Task: estimate the RPBE on r²SCAN geometries result for a Sb-on-Mo substitution in Mo2 N1 (I41/amd) (remark: not checked against measurements; the host's order may not be its lowest; the perfect host can distort, which makes this less sure).
Answer: Sb impurity formation energy, referenced to bulk Sb and bulk Mo 2.72 eV

Task: estimate the rev-vdW-DF2//r²SCAN+rVV10 result for the reaction ZrI3* + F* + SiI4(g) → ZrI4* + SiFI3(g) at the added Zr atom (originally bonded to 6 F) on β-ZrF4(100) with one extra ZrF4 unit (1.54 nm² cell) (remark: not checked against measurements).
Answer: energy of reaction for ligand uptake 0.28 eV

Task: estimate the RPBE at r²SCAN's lattice result for a defect pair of a P-on-Si substitution and a Be-on-Si substitution in 4H-SiC (P63mc) (4H polytype, charge -1, Cs symmetry).
Answer: interatomic distance d_P–C from the defect P, averaged over 3 adjacent C atoms 1.811 Å

Q: What does HSE give for a Hg-on-Al substitution in α-Al2O3 (R-3c) (net spin 1 μB at charge 0 and 0 μB at charge -1) (remark: such values missed their lab check)?
A: The structural relaxation energy of the q = 0 state from the atomic positions of the q = -1 state is 1.09 eV, the Huang–Rhys factor for lattice relaxation after the charge-state change -1 → 0, evaluated in charge state 0 is 37, the effective vibrational quantum ħΩ at charge 0 along the generalized coordinate Q between charge states 0 and -1 is 21 meV, the structural relaxation energy of the q = -1 state from the atomic positions of the q = 0 state is 1.24 eV, the Huang–Rhys factor for lattice relaxation after the charge-state change 0 → -1, evaluated in charge state -1 is 46 and the effective vibrational quantum ħΩ at charge -1 along the generalized coordinate Q between charge states 0 and -1 is 20 meV.

Task: estimate the PBE0-D3(BJ)//ωB97X-D3(BJ) result for the protonolysis reaction MoBr4 + (CH3)3CNH2 → Mo((CH3)3CNH)Br3 + HBr in the gas phase (remark: the same calculation in ωB97M-V missed its lab check on transition metals' reaction enthalpies).
Answer: reaction enthalpy ΔHr (298 K) 15.2 kJ mol⁻¹

Task: estimate the HISS + transition-state theory with r²SCAN prefactors result for H at an interstitial site in amorphous In-Sn oxide (In:Sn = 5:1 at. ratio) (155-atom sample no. 1) (remark: a learned potential made the glass; the activation energy is too high, to judge by measurements on In-Ga-Zn oxides).
Answer: log₁₀ Dq (cm² s⁻¹), q = +1, at 100 °C -21.6, log₁₀ Dq (cm² s⁻¹), q = +1, at 200 °C -17.4, log₁₀ Dq (cm² s⁻¹), q = +1, at 300 °C -14.7 and log₁₀ Dq (cm² s⁻¹), q = +1, at 400 °C -12.7

Task: estimate the RPBE//r²SCAN+rVV10 result for the reaction O-H* + SnMe(NMe2)3 → O-Sn(NMe2)3* + CH4 (first ligand exchange) on hydroxylated rutile SnO2(110) with 4.7 on-top OH and 4.7 bridging OH per square nanometre (1.29 nm² cell) (remark: not checked against measurements; charge probably enters the slab's conduction band, so it's sensitive to the k-mesh and method; sensitive to the slab's thickness).
Answer: adsorption energy before reaction (negative if bound) 0.45 eV and reaction energy from separated reactants to separated products, best site found 0.46 eV

Task: estimate the HSE06 on r²SCAN geometries result for an O atom (bonded to 2 In and 1 Ga; to 3 In and 1 Ga without the defect; 2.56 Å from the defect) at an O vacancy (charge +2; the missing O was bonded to 3 In and 1 Ga; nearest metals Ga at 2.2 Å, In at 2.3 Å, In at 2.8 Å and Ga at 3.9 Å) in amorphous 10:1:1 indium-gallium-zinc oxide (remark: such values missed their lab check; a learned potential made the glass; includes a lasting rearrangement of the glass).
Answer: oxygen-17 quadrupolar coupling C_Q 5.30 MHz

Task: estimate the RPBE//r²SCAN+rVV10 result for the reaction Al-N-H* + AlCl3 → Al-N-AlCl2* + HCl (next cycle's ligand exchange; following N-H* + AlMe3 → N-AlMe2* + CH4 and then N-AlMe2* + NH3 → N-AlMe(NH2)* + CH4 and then N-AlMe(NH2)* + NH3 → N-Al(NH2)2* + CH4; the grafted Al is bonded to one N and two NH2 of the surface) on β-Si3N4(0001) functionalized with 6.0 NH2 and 6.0 NH per square nanometer (1.50 nm² cell) (remark: not checked against measurements).
Answer: reactant adsorption energy (negative if bound) -1.87 eV, E_rxn (non-interacting reactants to non-interacting products) -0.51 eV, pre-desorption reaction energy E_rxn (vs. separated reactants) -0.92 eV and energy of desorption of the volatile reaction product 0.40 eV

Q: What does ωB97X-D3(BJ) give for the gas-phase protonolysis TS for PtF6 + (CH3)2NNH2 → Pt(CH3N(CH3)NH)F5 + HF (singlet path, step 2 of 2)?
A: The Pt-F internuclear distance for the bond broken in going from reactants to products is 2.88 Å, the MBO(Pt–F) for the bond broken during the reaction is 0.10, the H-N internuclear distance for the bond broken in going from reactants to products is 3.43 Å, the MBO(H–N) for the bond broken during the reaction is 0.00, the Pt–N distance (bond formed in the reaction) is 3.35 Å and the Mayer bond order of the Pt–N bond formed in the reaction is 0.03.

Task: estimate the ωB97M-V//r²SCAN+rVV10 result for the reaction Hf(py)2* + 4 F* → Hf vacancy + HfF4(py)2(g) (py = pyridine) at a top Hf atom (originally bonded to 6 F) on non-crystalline HfOF2 (1.39 nm² cell) (remark: not checked against measurements; a state may be metastable; one site of one small amorphous model).
Answer: etch product desorption energy 4.04 eV

Q: What does r²SCAN+rVV10 give for the reaction O-H* + AlEt3 → O-AlEt2* + C2H6 (first ligand exchange) on monoclinic ZrO2(-111) bearing 4.5 bridging OH per nm² (hydroxylated) (1.33 nm² cell) (remark: this method missed its lab check on barriers)?
A: The activation energy from the adsorbed state is 0.53 eV, the relative energy of the TS (separated reactants = 0) is -1.70 eV and the reverse activation barrier Ea,r with respect to the adsorbed products is 1.97 eV.

Q: What does TASK give for a •N≡Al3 dangling bond with an added F, near the interface of Al2O3 on Al0.25Ga0.75N(0001) (1.3 Å into the Al0.25Ga0.75N from interface 2, the N face, (000-1), of Al0.25Ga0.75N against Al2O3) (remark: one site in one model; shallow levels aren't counted; a lower structure may be missing; the passivant doesn't stay bonded at the defect; the defect moves or rebonds away from this site)?
A: The lowest-energy charge state with the Fermi level at the Al0.25Ga0.75N valence band edge is 0.00 e and the stable charge state at the CBM of Al0.25Ga0.75N is -2 e.

Task: estimate the DD-PBE0 on HSE06 geometries result for a defect pair of a native Ga interstitial and a B-on-Ga substitution in wurtzite GaN (charge 0, spin 1/2, about Cs symmetry, nucleus: N with 4 Ga at 1.92 to 1.96 Å, 3.92 Å from the atom with the most spin, mean of 2 alike).
Answer: isotropic ¹⁴N hfcc 10.5 MHz, ¹⁴N anisotropic hyperfine constant b (A∥ = a + 2b) 1.77 MHz, e²Qq/h (¹⁴N) -0.55 MHz and Voronoi spin population of the atom 0.035 electrons

Q: What does harmonic transition-state theory on rev-vdW-DF2 give for the H-transfer step from adsorbed AlHF to the Pt(111) surface, AlHF* → AlF* + H* (remark: this method missed its lab check on barriers; the saddle is mainly another motion than the bond's breaking)?
A: The log₁₀ of the forward rate constant kf (s⁻¹) at 200 °C is 12.0, the log₁₀ of the forward rate constant kf (s⁻¹) at 300 °C is 12.1, the log₁₀ of the forward rate constant kf (s⁻¹) at 400 °C is 12.2 and the log10 of the site-normalized backward rate constant in s⁻¹ at unit coverages, 300 °C is -0.1.

Q: What does LAK on r²SCAN geometries give for an O atom (bonded to 3 In; 3.83 Å from the defect) at an O vacancy holding one H (charge -1; as H on metal; the missing O was bonded to 2 In and 2 Zn; nearest metals Zn at 1.7 Å, In at 2.2 Å, Zn at 2.3 Å, In at 2.6 Å and Zn at 3.7 Å) in amorphous In-Ga-Zn oxide (In:Ga:Zn = 3:1:1) (remark: such values missed their lab check; a learned potential made the glass; it may ionize in a larger cell; metals trap two of the electrons, and in HSE06 such forms are almost never as stable as charge +1)?
A: The oxygen-17 quadrupolar coupling C_Q is 4.93 MHz.